Computed values

DFT (r2SCAN) run on alpha-aluminum(III) oxide, La–Zn complex (La_Al–Zn_Al), in its lowest form at each charge (remark: not checked against measurements) finished: relaxation volume in charge state -1 with the Fermi level at the valence band maximum = 23.0 Å^3, ΔV_rel (q = -1, EF = EC) = 15.1 Å^3, dE_f/dε_∥ ((001) biaxial strain, tension positive, charge state -1, EF = E_VBM) = -845 meV/%, strain sensitivity of the defect formation energy under [100] uniaxial tensile stress, signed minimum over orientations (q = -1, Fermi level at VBM) = -327 meV/%, strain coefficient of the formation energy (tension positive) for uniaxial loading along [100] with free lateral relaxation, most positive over orientations, charge -1, Fermi level at EV = -276 meV/%
hybrid DFT (HSE06) run on diamond (carbon), S–vacancy complex (S_C–v_C), in its lowest form at each charge finished: relaxation volume ΔV_rel of the 0 charge state = 1.0 Å^3, dE_f/dε for biaxial strain in the (001) plane, tension positive, q = 0 = -49 meV/%, rate of change of the formation energy with uniaxial-stress tensile strain along [110], q = 0, lowest value over orientations = -189 meV/%, dE_f/dε for uniaxial stress ∥ [110] (ε > 0 in tension, q = 0, max. over orientations) = 140 meV/%
DD-r²SCAN run on wurtzite aluminium nitride, Si–Y complex (Si_Al–Y_Al), in its lowest form at each charge (remark: not checked against measurements) finished: relaxation volume in charge state -1 with the Fermi level at the valence band maximum = 14.0 Å^3, ΔV_rel (q = -1, EF = EC) = 7.0 Å^3, dE_f/dε_∥ ((001) biaxial strain, tension positive, charge state -1, EF = E_VBM) = -402 meV/%, strain sensitivity of the defect formation energy under [100] uniaxial tensile stress, signed minimum over orientations (q = -1, Fermi level at VBM) = -183 meV/%, strain coefficient of the formation energy (tension positive) for uniaxial loading along [100] with free lateral relaxation, most positive over orientations, charge -1, Fermi level at EV = -91 meV/%
DFT (r2SCAN) run on 4H-carborundum, Ti–vacancy complex (Ti_Si–v_C), in its lowest form at each charge (remark: not checked against measurements) finished: relaxation volume in charge state +1 with the Fermi level at the valence band maximum = 1.2 Å^3, ΔV_rel (q = +1, EF = EC) = 1.5 Å^3, dE_f/dε_∥ ((001) biaxial strain, tension positive, charge state +1, EF = E_VBM) = -62 meV/%, strain sensitivity of the defect formation energy under [100] uniaxial tensile stress, signed minimum over orientations (q = +1, Fermi level at VBM) = -48 meV/%, strain coefficient of the formation energy (tension positive) for uniaxial loading along [100] with free lateral relaxation, most positive over orientations, charge +1, Fermi level at EV = 21 meV/%
DFT (r2SCAN) run on ZB gallium monoarsenide, C–Ga complex (C_As–Ga_As), in its lowest form at each charge (remark: the spin is unsure) finished: relaxation volume in charge state -1 with the Fermi level at the valence band maximum = -23.9 Å^3, ΔV_rel (q = -1, EF = EC) = -41.6 Å^3, minimum dE_f/dε over defect orientations for biaxial tensile strain in the (001) plane, q = -1, EF at the VBM = 40 meV/%, maximum dE_f/dε over defect orientations for biaxial tensile strain in the (001) plane, q = -1, EF at the VBM = 166 meV/%, strain sensitivity of the defect formation energy under [110] uniaxial tensile stress, signed minimum over orientations (q = -1, Fermi level at VBM) = 34 meV/%, strain coefficient of the formation energy (tension positive) for uniaxial loading along [110] with free lateral relaxation, most positive over orientations, charge -1, Fermi level at EV = 114 meV/%
DD-r²SCAN run on cubic yttrium sesquioxide, Ca–Zr complex (Ca_Y–Zr_Y), in its lowest form at each charge (remark: not checked against measurements) finished: relaxation volume in charge state -1 with the Fermi level at the valence band maximum = -2.6 Å^3, ΔV_rel (q = -1, EF = EC) = -7.3 Å^3
RPBE run on W [Im-3m], Zr on W's site next to a vacancy of W, in the lowest form on its migration path (remark: the same calculation in PBEsol missed its lab check) finished: trace of the relaxation volume tensor = -0.7 Å^3
DFT (r2SCAN) run on gold dialuminide [No. 225], P interstitial migration, at rest P takes a site of Au and pushes that atom out, at the highest saddle for diffusion in three dimensions, P next to 3 Al and 3 Au, host Al displaced off the lattice sites (remark: rough, from a coarse k-mesh) finished: trace of the relaxation volume tensor = 14.8 Å^3